## Y2FeAlO6 in P21/c
r2SCAN+U results
formation energy: -3.3 eV/atom

## Fr2Hg2F7 in C2/m
r2SCAN results
formation energy: -2.0 eV/atom

## HfTi4Ir in C2/m
r2SCAN results
formation energy: -0.4 eV/atom

## rhombohedral Zn₇V₆ in R3̄m, rhombohedral
r2SCAN results
formation energy: -0.1 eV/atom

## PrRu4P12 in Im-3
r2SCAN results
formation energy: -0.7 eV/atom

## triclinic C₁₁H₁₂ClO₄P in P1̄, triclinic
r2SCAN+rVV10 results
formation energy: -0.4 eV/atom

## monoclinic PdCuTe₄ in P2/m, monoclinic
r2SCAN results
formation energy: -0.2 eV/atom

## monoclinic K₃RbCs₂F₆ in C2/m, monoclinic
r2SCAN results
formation energy: -2.9 eV/atom